compound  case  method  remark  result
amorphous ternary oxide containing indium and zinc in a mole ratio of 2 to 1  O atom (bonded to 1 In and 3 Zn; 2.87 Å from the defect) at interstitial H (charge -1; as a hydroxyl; nearest metals Zn at 2.5 Å, Zn at 2.6 Å, Zn at 2.6 Å, In at 2.7 Å and In at 2.8 Å)  HSE06 on r²SCAN geometries  such values missed their lab check; a learned potential made the glass; it may ionize in a larger cell; metals trap two of the electrons, and in HSE06 such forms are almost never as stable as charge +1  ¹⁷O C_Q -2.27 MHz
amorphous In-Ga oxide (In:Ga = 1:2)  O atom (bonded to 1 In and 2 Ga; 3.83 Å from the defect) at an O vacancy (charge +2; the missing O was bonded to 2 In and 1 Ga; nearest metals Ga at 2.2 Å, In at 2.5 Å, Ga at 2.5 Å, In at 2.9 Å and In at 3.5 Å)  r2SCAN  such values missed their lab check; a learned potential made the glass  ¹⁷O C_Q 3.27 MHz; EFG asymmetry parameter η 0.44
amorphous ternary oxide containing gallium and zinc in a mole ratio of 1 to 2  O atom (bonded to 4 Zn; 3.96 Å from the defect) at an O vacancy (charge +2; the missing O was bonded to 1 Ga and 2 Zn; nearest metals Zn at 2.1 Å, Zn at 2.1 Å, Ga at 2.5 Å, Zn at 2.9 Å and Zn at 3.3 Å)  r2SCAN  such values missed their lab check; a learned potential made the glass; includes a lasting rearrangement of the glass  ¹⁷O C_Q -2.55 MHz; EFG asymmetry parameter η 0.56
non-crystalline In–Ga–Zn oxide with [In]:[Ga]:[Zn] = 1:4:1  O atom (bonded to 1 In, 1 Ga and 1 Zn; 2.65 Å from the defect) at an O vacancy (charge +2; the missing O was bonded to 1 In and 2 Ga; nearest metals Ga at 2.1 Å, In at 2.1 Å, Ga at 2.6 Å, Ga at 3.0 Å and In at 3.5 Å)  HSE06 on r²SCAN geometries  such values missed their lab check; a learned potential made the glass  ¹⁷O C_Q 6.02 MHz
amorphous ternary oxide containing indium and zinc in a mole ratio of 5 to 1  O atom (bonded to 3 In and 1 Zn; 2.56 Å from the defect) at an O vacancy holding one H (charge -1; as H on metal; the missing O was bonded to 3 In; nearest metals In at 1.9 Å, In at 2.0 Å, In at 3.4 Å, In at 3.5 Å and Zn at 3.5 Å)  HSE06 on r²SCAN geometries  such values missed their lab check; a learned potential made the glass; it may ionize in a larger cell; metals trap two of the electrons, and in HSE06 such forms are almost never as stable as charge +1  ¹⁷O C_Q -1.55 MHz
amorphous In-Ga-Zn oxide (In:Ga:Zn = 2:3:1)  O atom (bonded to 2 In and 1 Ga at 1.83 to 2.10 Å), defect-free, quenched sample 4  LAK on r²SCAN geometries  such values missed their lab check; a learned potential made the glass  ¹⁷O C_Q 5.23 MHz
amorphous Ga-Zn oxide (Ga:Zn = 2:1)  O atom (bonded to 3 Ga at 1.81 to 2.07 Å), defect-free, quenched sample 8  LAK on r²SCAN geometries  such values missed their lab check; a learned potential made the glass; the sign means little, as η is near 1  ¹⁷O C_Q -5.15 MHz
amorphous ternary oxide containing gallium and zinc in a mole ratio of 1 to 5  O atom (bonded to 4 Zn; 3.10 Å from the defect) at interstitial H (charge -1; as a hydroxyl; nearest metals Zn at 2.2 Å, Zn at 2.3 Å, Zn at 2.3 Å, Zn at 2.4 Å and Zn at 2.5 Å)  r2SCAN  such values missed their lab check; a learned potential made the glass; it may ionize in a larger cell; metals trap two of the electrons, and in HSE06 such forms are almost never as stable as charge +1  ¹⁷O C_Q -1.45 MHz; EFG asymmetry parameter η 0.59
amorphous ternary oxide containing indium and gallium in a mole ratio of 1 to 5  O atom (bonded to 1 In and 2 Ga; 3.54 Å from the defect) at interstitial H (charge -1; as a hydroxyl; nearest metals Ga at 2.5 Å, Ga at 2.6 Å, Ga at 2.8 Å, Ga at 3.0 Å and Ga at 3.2 Å)  r2SCAN  such values missed their lab check; a learned potential made the glass; metals trap two of the electrons, and in HSE06 such forms are almost never as stable as charge +1; includes a lasting rearrangement of the glass  ¹⁷O C_Q 5.98 MHz; EFG asymmetry parameter η 0.34
amorphous In-Ga oxide (In:Ga = 1:1)  O atom (bonded to 3 In at 2.04 to 2.11 Å), defect-free, quenched sample 5  LAK on r²SCAN geometries  such values missed their lab check; a learned potential made the glass  ¹⁷O C_Q 3.65 MHz
amorphous ternary oxide containing indium and zinc in a mole ratio of 1 to 5  O atom (bonded to 4 Zn; 3.32 Å from the defect) at an O vacancy with one H 2.6 Å away (charge +1; as H on metal; the missing O was bonded to 1 In and 3 Zn; the metals nearest to the vacant site are Zn at 2.4 Å, Zn at 2.6 Å, Zn at 2.7 Å, In at 2.9 Å and Zn at 3.1 Å)  r2SCAN  such values missed their lab check; a learned potential made the glass; includes a lasting rearrangement of the glass  ¹⁷O C_Q 2.53 MHz; EFG asymmetry parameter η 0.74
non-crystalline In–Ga–Zn oxide with [In]:[Ga]:[Zn] = 3:2:1  O atom (bonded to 2 In and 1 Ga; 2.76 Å from the defect) at an O vacancy (charge +2; the missing O was bonded to 1 In, 2 Ga and 1 Zn; nearest metals In at 2.3 Å, Zn at 2.4 Å, Ga at 2.6 Å, Ga at 2.7 Å and Ga at 3.1 Å)  LAK on r²SCAN geometries  such values missed their lab check; a learned potential made the glass  ¹⁷O C_Q 5.45 MHz